Au2Zr in I4/mmm, No. 139 was studied in MACE-MPA-0 (machine-learned potential), where its volume equals 19 Å³ per atom.
Within PBEsol, NiPtFeMo in I-4m2, No. 119 is found to have a lowest optical phonon at the zone centre (negative if imaginary) of 143.3 cm⁻¹.
Within r²SCAN50, Pb_{V} in scheelite-type lutetium vanadate (substitution level 1/4) is found to have a calculated widest gap near the Fermi level of 4.298 eV, a calculated gap between filled and empty levels of 1.645 eV, a net spin moment of the cell of 1 μB and a largest spin moment on one atom of 0.446 μB. In experiments on undoped LuVO4 (I41/amd), the band gap is 3.8 eV (single crystal).
A neutral Zr vacancy in HfZr2 in P6/mmm (36-atom cell, Zr-rich) was studied in N12 (remark: doubtful: it includes the strain energy of another functional's geometry), where its formation energy equals 2.8 eV.
Within HISS, the (101) surface of MgGa2Te4 in I-42m (21.4 Å film) is found to have an electron affinity of 4.3 eV.
Within rev-vdW-DF2, Bi_{S} (site 1 of 2) in tantalum disulphide in R-3m, No. 166 (substitution level 1/16) is found to have a density of states within about 0.4 eV of the Fermi level of 0.485 states/eV per atom.
Within PBEsol, Zr_{V} (site 1 of 3) in pentavanadium octasulfide in C2/m, No. 12 (substitution level 1/10) (remark: doubtful: the moment doesn't fit the electron count, so bands are partly filled on this k-mesh) is found to have a density of states within about 0.4 eV of the Fermi level of 0.621 states/eV per atom, a spin polarisation near the Fermi level of 11.70 %, a net spin moment of the cell of 1.762 μB and a largest spin moment on one atom of 1.525 μB.
Within r2SCAN, In2CdAlAg4La2 in P4mm, No. 99 is found to have a density of 7.524 g/cm³, a mean distance to the nearest neighbour of 2.839 Å, a lattice constant a of 4.630 Å, a mean distance from Al to its 5 nearest neighbours of 2.608 Å and a mean distance from Cd to its 5 nearest neighbours of 2.753 Å.
A (010) slab of AgCsS3 in C2/c, No. 15 (12.9 Å thick) was studied in PBEsol, where its surface energy equals 0.2 J/m².
A free-standing 2D crystal of YSI in Pmmn, No. 59 (1 ML) was studied in HSE06+D3, where its mean distance to the nearest neighbour equals 2.814 Å, its height between the outermost atoms equals 6.700 Å, its lattice constant a equals 4.170 Å and its lattice constant b equals 5.305 Å.
Neutral Te_{i} in titanium(II) telluride in I4_1md, No. 109 (supercell size: 36 atoms, chemical potential limit: Te-rich) was studied in AM05 (remark: doubtful: it includes the strain energy of another functional's geometry), where its formation energy equals 4.4 eV.
Zn_{Al} (site 6 of 10) in Al5Ag3 in P3m1, No. 156 (doped with 3.33% zinc) was studied in r2SCAN (remark: doubtful: differences from other cells or methods may come from unequal k-meshes, smearings or other settings), where its density of states within about 0.4 eV of the Fermi level equals 0.336 states/eV per atom.
Within r2SCAN, Cd2Ta2O7 in C2/m is found to have a formation energy of -2.4 eV per atom.
Within PET-OMAD-S (machine-learned potential), the (11-20) surface of Ta2CN in P-6m2 (4.5 Å film) is found to have a surface energy of 2.9 J/m².
Within PBEsol+SOC, a sheet of Zr3VS8 in R-3m (1 layer) is found to have a work function of 5.9 eV.
VNbAs2Te2 in C2/c, No. 15 was studied in MS-PBEl, where its magnetic moment equals 0.3 μB per atom.
A film, in (010) orientation, of Au4PdSc (thickness ≈ 9 Å, indices referred to the ordered cell, Zn substituted for the outermost Au) was studied in r2SCAN, where its density of states within about 0.2 eV of the Fermi level equals 0.488 states/eV per atom.
ZnAuAgPd2 in Cmcm, No. 63 was studied in SG4, where its volume equals 15 Å³ per atom.
A neutral Se interstitial in Hf3Se4Te2 in C2/m (27-atom cell, from the pure elements) was studied in rev-vdW-DF2 (remark: doubtful: it includes the strain energy of another functional's geometry), where its formation energy equals 1.6 eV.
Within PBEsol, a (010) slab of cobalt arsenide sulfide in Pmn2_1, No. 31 (13.6 Å thick) is found to have a surface energy of 1.9 J/m².
A (111) slab of ThCs2Cl6 in Fm-3m, No. 225 (6.2 Å thick) was studied in HSEsol, where its electron affinity equals 1.4 eV.
Within v2-sregTM, Nb substituting for Hf in Hf4CuSi in P4/mcc (1 in 16) is found to have a density of states within about 0.4 eV of the Fermi level of 0.912 states/eV per atom.
Cu substituting for Zn in MgHg2Zn2Se5 in I-4m2 (1 in 10) was studied in r²SCAN+rVV10, where its net spin moment of the cell equals 0.980 μB and its largest spin moment on one atom equals 0.307 μB.
A neutral B-on-Co antisite in La2Rh3Co2B4 in Fmmm (33-atom cell, from the pure elements) was studied in MACE-MPA-0 (machine-learned potential), where its formation energy equals 1.7 eV.